crystal  case  theory  remark  Ir 4f7/2 binding energy (referenced to the Fermi level, calibrated to one measured line) [eV]  XPS chemical shift of Ir 4f7/2 from the substrate component [eV]
adsorbate-free Ir(111)  Ir atom (bonded to 6 C, and to 3 Ir of the surface) of intact adsorbed (1,3-cyclohexadiene)(methylcyclopentadienyl)iridium, 0.98 nm⁻² coverage  PBEsol ΔSCF on r2SCAN+rVV10 geometries  its lab check passed, but had no case like this; partly dissociated, with a bond stretched by over 18%; less sure for a transition metal in a compound  61.15  0.35